Simulation summary

With r2SCAN, we obtain for Cu1 Pd14 W1 (P4/mmm) a W 5d electron count per atom (filled states) of 4.5, a W 5d-band center vs. E_F (occupied states) of -3.65 eV, a Pd 4d electron count per atom (filled states) of 9.3, a Pd 4d-band center vs. E_F (occupied states) of -2.74 eV, a Cu 3d electron count per atom (filled states) of 9.7 and a Cu 3d-band center vs. E_F (occupied states) of -2.10 eV.
Calculations on Na4 P2 S6 (C2/m) with r2SCAN yield a P 3p electron count per atom (filled states) of 2.9, a S 3p electron count per atom (filled states) of 4.8 and a S 3p-band center vs. VBM (occupied states) of -1.94 eV.
Calculations on Sc2Pd3Ga5 (Cmc21) with r2SCAN yield a Sc 3d electron count per atom (filled states) of 1.8, a Sc 3d-band center vs. E_F (occupied states) of -1.94 eV, a Pd 4d electron count per atom (filled states) of 9.2, a Pd 4d-band center vs. E_F (occupied states) of -3.79 eV, a Ga 4s electron count per atom (filled states) of 1.1 and a Ga 4s-band center vs. E_F (occupied states) of -6.70 eV.
Calculations on GdPdSbO6 (P312) with r2SCAN yield a Gd 5d electron count per atom (filled states) of 1.0, a Gd 5d-band center vs. VBM (occupied states) of -3.11 eV, a Gd 4f electron count per atom (filled states) of 7.1, a Gd 4f-band center vs. VBM (occupied states) of -2.76 eV, a Pd 4d electron count per atom (filled states) of 7.8 and a Pd 4d-band center vs. VBM (occupied states) of -3.55 eV.
With r²SCAN+rVV10, we obtain for C₂H₅BrN₆PbS (P2₁/c) a Br 4p electron count per atom (filled states) of 5.6 and a Br 4p-band center vs. VBM (occupied states) of -1.76 eV.
Calculations on Co3 Ni1 Ti2 (R-3m) with r2SCAN yield a Ti 3d electron count per atom (filled states) of 2.9, a Ti 3d-band center vs. E_F (occupied states) of -2.18 eV, a Co 3d electron count per atom (filled states) of 7.8, a Co 3d-band center vs. E_F (occupied states) of -2.90 eV, a Ni 3d electron count per atom (filled states) of 8.8 and a Ni 3d-band center vs. E_F (occupied states) of -2.41 eV.
Calculations on P6 Pr2 Sr3 U1 (C2/m) with r²SCAN+rVV10 yield a Pr 5d electron count per atom (filled states) of 2.0, a U 6d electron count per atom (filled states) of 3.0, a U 5f electron count per atom (filled states) of 2.7, a U 5f-band center vs. VBM (occupied states) of -0.68 eV, a P 3p electron count per atom (filled states) of 4.1 and a P 3p-band center vs. VBM (occupied states) of -1.31 eV.
With r2SCAN, we obtain for Be1 Ce2 Ir3 (R-3m) a Ce 5d electron count per atom (filled states) of 2.5, a Ce 5d-band center vs. E_F (occupied states) of -3.12 eV, a Ce 4f electron count per atom (filled states) of 1.1, a Ce 4f-band center vs. E_F (occupied states) of -1.11 eV, an Ir 5d electron count per atom (filled states) of 7.8 and an Ir 5d-band center vs. E_F (occupied states) of -2.96 eV.
With r2SCAN, we obtain for Ca2 La1 Zn6 (P6/mmm) a La 5d electron count per atom (filled states) of 2.9, a La 5d-band center vs. E_F (occupied states) of -1.90 eV, a La 4f electron count per atom (filled states) of 0.2, a La 4f-band center vs. E_F (occupied states) of -1.11 eV, a Zn 3d electron count per atom (filled states) of 10 and a Zn 3d-band center vs. E_F (occupied states) of -7.34 eV.
With r2SCAN, we obtain for La1 Ni8 P5 (Pmmn) a P 3p electron count per atom (filled states) of 3.8 and a P 3p-band center vs. E_F (occupied states) of -5.49 eV.
With r2SCAN, we obtain for Au3 La2 Y1 (Cmmm) a La 5d electron count per atom (filled states) of 2.3, a La 5d-band center vs. E_F (occupied states) of -2.41 eV, a La 4f electron count per atom (filled states) of 0.2, a La 4f-band center vs. E_F (occupied states) of -2.04 eV, an Y 4d electron count per atom (filled states) of 2.0 and an Y 4d-band center vs. E_F (occupied states) of -2.61 eV.
With r2SCAN, we obtain for PrPdIn (P-62m) an In 5p electron count per atom (filled states) of 2.1 and an In 5p-band center vs. E_F (occupied states) of -2.14 eV.
Calculations on Ca3 Ni7 Pt2 (R-3m) with r2SCAN yield a Ni 3d electron count per atom (filled states) of 8.9, a Ni 3d-band center vs. E_F (occupied states) of -1.69 eV, a Pt 5d electron count per atom (filled states) of 9.2 and a Pt 5d-band center vs. E_F (occupied states) of -3.31 eV.
Calculations on Al1 Ba1 Pt1 (Pnma) with r2SCAN yield a Ba 5p electron count per atom (filled states) of 6.0, a Ba 5p-band center vs. E_F (occupied states) of -13.75 eV, a Pt 5d electron count per atom (filled states) of 9.3, a Pt 5d-band center vs. E_F (occupied states) of -3.41 eV, an Al 3p electron count per atom (filled states) of 2.2 and an Al 3p-band center vs. E_F (occupied states) of -3.09 eV.
Calculations on Ba5 S1 Te4 (Immm) with r²SCAN+rVV10 yield a S 3p electron count per atom (filled states) of 5.5 and a S 3p-band center vs. VBM (occupied states) of -1.29 eV.
With r2SCAN, we obtain for Sc3RuIn3Ge2 (P-62m) a Sc 3d electron count per atom (filled states) of 1.8, a Sc 3d-band center vs. E_F (occupied states) of -1.97 eV, a Ru 4d electron count per atom (filled states) of 7.6, a Ru 4d-band center vs. E_F (occupied states) of -1.84 eV, an In 5s electron count per atom (filled states) of 1.0 and an In 5s-band center vs. E_F (occupied states) of -6.39 eV.
Calculations on Mo12AlGe3 (Pmmm) with r2SCAN yield a Mo 4d electron count per atom (filled states) of 5.3, a Mo 4d-band center vs. E_F (occupied states) of -2.98 eV, an Al 3p electron count per atom (filled states) of 2.2, an Al 3p-band center vs. E_F (occupied states) of -3.40 eV, a Ge 4s electron count per atom (filled states) of 1.2 and a Ge 4s-band center vs. E_F (occupied states) of -10.32 eV.
Calculations on tetragonal Ca₃Mn₂Ge₃O₁₂ garnet with r²SCAN+U yield a Mn 3d electron count per atom (filled states) of 4.9, a Mn 3d-band center vs. VBM (occupied states) of -3.76 eV, a Ge 4s electron count per atom (filled states) of 0.5, a Ge 4s-band center vs. VBM (occupied states) of -8.01 eV, a Ge 4p electron count per atom (filled states) of 1.0 and a Ge 4p-band center vs. VBM (occupied states) of -5.00 eV.
With r2SCAN, we obtain for F1 Se1 Y1 (R-3m) an Y 4d electron count per atom (filled states) of 1.4, an Y 4d-band center vs. VBM (occupied states) of -3.33 eV, a Se 4p electron count per atom (filled states) of 4.7, a Se 4p-band center vs. VBM (occupied states) of -1.83 eV, a F 2p electron count per atom (filled states) of 5.6 and a F 2p-band center vs. VBM (occupied states) of -5.29 eV.
With r2SCAN, we obtain for stillwellite-type SrBAsO₅ a B 2p electron count per atom (filled states) of 1.1, a B 2p-band center vs. VBM (occupied states) of -6.12 eV, an As 4s electron count per atom (filled states) of 0.5, an As 4s-band center vs. VBM (occupied states) of -9.06 eV, an As 4p electron count per atom (filled states) of 1.2 and an As 4p-band center vs. VBM (occupied states) of -5.18 eV.
With r2SCAN, we obtain for Ba1 Pd4 Sn12 (Im-3) a Sn 5p electron count per atom (filled states) of 2.5 and a Sn 5p-band center vs. E_F (occupied states) of -2.65 eV.
With r2SCAN, we obtain for Al1 Co1 Zr1 (P-62m) a Zr 4d electron count per atom (filled states) of 3.2, a Zr 4d-band center vs. E_F (occupied states) of -2.18 eV, a Co 3d electron count per atom (filled states) of 7.9, a Co 3d-band center vs. E_F (occupied states) of -1.96 eV, an Al 3p electron count per atom (filled states) of 2.4 and an Al 3p-band center vs. E_F (occupied states) of -2.82 eV.
Calculations on Fe2O(CO3)2 (P21/c) with r²SCAN+U yield a Fe 3d electron count per atom (filled states) of 5.7, a Fe 3d-band center vs. VBM (occupied states) of -5.00 eV, a C 2p electron count per atom (filled states) of 1.4, a C 2p-band center vs. VBM (occupied states) of -6.09 eV, an O 2p electron count per atom (filled states) of 4.8 and an O 2p-band center vs. VBM (occupied states) of -3.13 eV.
Calculations on Chevrel-phase YbMo₆S₈ with r2SCAN yield an Yb 5d electron count per atom (filled states) of 1.6, an Yb 4f electron count per atom (filled states) of 13.6, an Yb 4f-band center vs. E_F (occupied states) of -0.85 eV, a Mo 4d electron count per atom (filled states) of 5.1, a Mo 4d-band center vs. E_F (occupied states) of -2.63 eV and a S 3p electron count per atom (filled states) of 4.5.
With r2SCAN, we obtain for Ga1 Mg1 Pd1 (Pnma) a Pd 4d electron count per atom (filled states) of 9.4, a Pd 4d-band center vs. E_F (occupied states) of -3.55 eV, a Ga 4s electron count per atom (filled states) of 1.3, a Ga 4s-band center vs. E_F (occupied states) of -6.67 eV, a Ga 4p electron count per atom (filled states) of 2.6 and a Ga 4p-band center vs. E_F (occupied states) of -3.25 eV.
Calculations on Ir1 Ni1 Sc1 Si3 (I4/mmm) with r2SCAN yield a Sc 3d electron count per atom (filled states) of 1.9, a Sc 3d-band center vs. E_F (occupied states) of -2.42 eV, a Ni 3d electron count per atom (filled states) of 8.9, a Ni 3d-band center vs. E_F (occupied states) of -3.01 eV, an Ir 5d electron count per atom (filled states) of 8.1 and an Ir 5d-band center vs. E_F (occupied states) of -3.61 eV.
Calculations on Gd3 N1 O1 Te2 (Pnma) with r2SCAN yield a Gd 5d electron count per atom (filled states) of 1.6, a Gd 5d-band center vs. VBM (occupied states) of -2.75 eV, a Gd 4f electron count per atom (filled states) of 7.1, a Gd 4f-band center vs. VBM (occupied states) of -4.35 eV, an O 2p electron count per atom (filled states) of 4.8 and an O 2p-band center vs. VBM (occupied states) of -3.81 eV.
Calculations on La2 P1 Pd4 Sb3 (P-4m2) with r2SCAN yield a Sb 5s electron count per atom (filled states) of 1.5, a Sb 5s-band center vs. E_F (occupied states) of -10.02 eV, a Sb 5p electron count per atom (filled states) of 3.4, a Sb 5p-band center vs. E_F (occupied states) of -3.54 eV, a P 3p electron count per atom (filled states) of 3.6 and a P 3p-band center vs. E_F (occupied states) of -3.76 eV.
Calculations on La1 Mg6 Zn4 (P-6m2) with r2SCAN yield a La 5d electron count per atom (filled states) of 3.1, a La 5d-band center vs. E_F (occupied states) of -1.40 eV, a La 4f electron count per atom (filled states) of 0.1, a La 4f-band center vs. E_F (occupied states) of -1.03 eV, a Zn 3d electron count per atom (filled states) of 10 and a Zn 3d-band center vs. E_F (occupied states) of -7.51 eV.
Calculations on F1 O1 Y1 (Pnma) with r2SCAN yield an Y 4d electron count per atom (filled states) of 1.1, an Y 4d-band center vs. VBM (occupied states) of -2.43 eV, an O 2p electron count per atom (filled states) of 5.0, an O 2p-band center vs. VBM (occupied states) of -0.99 eV, a F 2p electron count per atom (filled states) of 5.6 and a F 2p-band center vs. VBM (occupied states) of -4.05 eV.
With r2SCAN, we obtain for Al1 O3 Y1 (Pnma) an Y 4d electron count per atom (filled states) of 1.2, an Y 4d-band center vs. VBM (occupied states) of -2.55 eV, an Al 3p electron count per atom (filled states) of 0.7, an Al 3p-band center vs. VBM (occupied states) of -3.68 eV, an O 2p electron count per atom (filled states) of 5.1 and an O 2p-band center vs. VBM (occupied states) of -2.05 eV.
Calculations on Cu1 Ga1 La1 Rh1 Sn1 (P4/nmm) with r2SCAN yield a La 5d electron count per atom (filled states) of 2.1, a La 5d-band center vs. E_F (occupied states) of -2.46 eV, a La 4f electron count per atom (filled states) of 0.2, a La 4f-band center vs. E_F (occupied states) of -1.73 eV, a Rh 4d electron count per atom (filled states) of 8.4 and a Rh 4d-band center vs. E_F (occupied states) of -2.42 eV.